{"compound": "Rh2CaRaH6", "space_group": "Fm-3m", "method": "r2SCAN", "formation energy per atom [eV per atom]": -0.5}
{"compound": "AlThH2", "space_group": "Cmcm", "method": "r2SCAN+rVV10", "ρ [g cm⁻³]": 8.05, "energy relative to the most stable decomposition products [meV per atom]": 60, "cohesive energy [eV per atom]": 4.17, "DOS at the Fermi level [per eV per atom]": 0.32}
{"compound": "GaNaH4", "space_group": "I41/a", "method": "r2SCAN", "formation energy per atom [eV per atom]": -0.2}
{"compound": "CuHoAs2", "space_group": "P4/nmm", "method": "r2SCAN", "formation energy per atom [eV per atom]": -0.9}